Calculated properties

We ran HSE06 on a Hf atom (bonded to 6 O at 1.99 to 2.63 Å; 2.1 Å from the defect's centre; 2.8 Å into the amorphous HfO2 from the interface) at an O vacancy (charge 0; 1.7 Å into the amorphous HfO2 from the interface) in a stack of amorphous HfO₂/amorphous Al₂O₃ heterostructure (remark: one small model of the interface) and found that its hafnium partial atomic charge (IAO scheme, ground state) is 1.43 e.

We ran HSE06 on a Hf atom (bonded to 7 O at 2.08 to 2.42 Å; 6.0 Å into the amorphous HfO2 from the interface) in a stack of amorphous HfO2 on amorphous SiO2 (model 2) (remark: one small model of the interface) and found that its hafnium partial atomic charge (IAO scheme, ground state) is 1.53 e.

We ran HSE06 on a Hf atom (bonded to 7 O at 2.06 to 2.27 Å; 5.2 Å into the amorphous HfO2 from the interface) in a stack of HfO₂ on (110) GaAs (remark: one small model of the interface) and found that its hafnium partial atomic charge (IAO scheme, ground state) is 1.54 e.

When a Hf atom (bonded to 3 O at 1.97 to 2.11 Å and 3 N at 2.24 to 2.31 Å; 0.5 Å into the amorphous HfO2 from the interface at the N face (000-1) of GaN) in a stack of HfO2 on GaN(0001) is calculated with HSE06 (remark: one small model of the interface), the hafnium partial atomic charge (IAO scheme, ground state) is 1.49 e.

When a Hf atom (bonded to 6 O at 1.95 to 2.39 Å and 1 H at 1.97 Å; bonded to the added H; 1.4 Å into the orthorhombic Hf0.5Zr0.5O2 from the interface) at interstitial H (charge -1; 1.1 Å into the orthorhombic Hf0.5Zr0.5O2 from the interface) in a stack of orthorhombic Hf0.5Zr0.5O2(100) on amorphous SiO2 is calculated with HSE06 (remark: one small model of the interface; the alloy is an ordered stand-in), the hafnium partial atomic charge (IAO scheme, ground state) is 1.47 e.

We ran HSE06 on a Hf atom (bonded to 8 O at 2.07 to 2.50 Å; 4.8 Å into the amorphous HfO2 from the SiO2/HfO2 interface nearest the channel's lower face) in a stack of Si(001)-supported HfO₂/SiO₂ containing Al dopants (remark: one small model of the interface) and found that its hafnium partial atomic charge (IAO scheme, ground state) is 1.58 e.